Simulation summary

We ran RPBE on the (100) surface of MoNiP3W [C2/m, no. 12] and found that its H adsorption energy (RPBE) is -0.38 eV, its N adsorption energy (RPBE) is 0.09 eV and its difference in energy of adsorption (H minus N) at the GGA-RPBE level is -0.467 eV.

We ran RPBE on BaAg12 [I4/mmm] (remark: relaxed again to a volume 8% larger than its try's) and found that its H adsorption energy (RPBE) is 0.01 eV, its DFT-RPBE OH adsorption energy is -0.62 eV and its RPBE adsorption energy difference ΔE_H − ΔE_OH is 0.63 eV.

We ran RPBE on the (0001) surface of Ti4GeN2 [P63/mmc] (slab: large) and found that its H adsorption energy (RPBE) is -1.167 eV.

When the (10-11) surface of Ni3S8 [R-3, no. 148] is calculated with RPBE, the H adsorption energy (RPBE) is -0.07 eV, the O adsorption energy (RPBE) is 1.38 eV and the difference in energy of adsorption (H minus O) at the GGA-RPBE level is -1.45 eV.

When the (001) surface of Cu2NaO2 [Pnma, no. 62] is calculated with RPBE (remark: relaxed again to a volume 12% larger than its try's), the H adsorption energy (RPBE) is 0.15 eV, the DFT-RPBE CH3 adsorption energy is 1.51 eV and the RPBE adsorption energy difference ΔE_H − ΔE_CH3 is -1.35 eV.

When the (001) surface of BaZnBi2 [I4/mmm] is calculated with RPBE (remark: relaxed again to a volume 9% larger than its try's), the H adsorption energy (RPBE) is -0.29 eV.

We ran RPBE on the (102) surface of BaMg4Si3 [P4/mmm, no. 123] and found that its H adsorption energy (RPBE) is -0.50 eV.

We ran RPBE on the (0001) surface of NbNi6Sc [P6_3/mmc, no. 194] (slab: large) and found that its H adsorption energy (RPBE) is -0.743 eV, its DFT-RPBE CO adsorption energy is -1.91 eV and its RPBE adsorption energy difference ΔE_H − ΔE_CO is 1.17 eV.

When the (001) surface of BiGaSn2 [I-42d, no. 122] is calculated with RPBE (remark: relaxed again to a volume 10% larger than its try's), the H adsorption energy (RPBE) is 0.26 eV, the DFT-RPBE OH adsorption energy is 0.12 eV and the RPBE adsorption energy difference ΔE_H − ΔE_OH is 0.14 eV.

We ran RPBE on the (110) surface of Ac2HgZn [Fm-3m] and found that its H adsorption energy (RPBE) is -0.304 eV, its DFT-RPBE CO adsorption energy is -0.75 eV and its RPBE adsorption energy difference ΔE_H − ΔE_CO is 0.45 eV.

We ran RPBE on the (210) surface of CaZn11 [I4_1/amd, no. 141] (remark: relaxed again to a volume 9% larger than its try's) and found that its H adsorption energy (RPBE) is 0.03 eV, its DFT-RPBE OH adsorption energy is -0.75 eV and its RPBE adsorption energy difference ΔE_H − ΔE_OH is 0.78 eV.

We ran RPBE on the (10-10) surface of Ti2AlC MAX phase [P63/mmc] (slab: large) and found that its H adsorption energy (RPBE) is -0.78 eV.

We ran RPBE on the (010) surface of Ag2CdSnSe2S2 [Pc] (remark: relaxed again to a volume 10% larger than its try's) and found that its H adsorption energy (RPBE) is 0.84 eV.

When the (110) surface of CoFe8 [I4/mmm, no. 139] is calculated with RPBE, the H adsorption energy (RPBE) is -0.58 eV, the DFT-RPBE OH adsorption energy is -0.63 eV and the RPBE adsorption energy difference ΔE_H − ΔE_OH is 0.04 eV.

We ran RPBE on the (111) surface of γ′-Co3Ti and found that its H adsorption energy (RPBE) is -0.67 eV, its DFT-RPBE OH adsorption energy is -0.84 eV and its RPBE adsorption energy difference ΔE_H − ΔE_OH is 0.17 eV.

When the (122) surface of PdCu4 [P42/m] is calculated with RPBE, the H adsorption energy (RPBE) is -0.199 eV.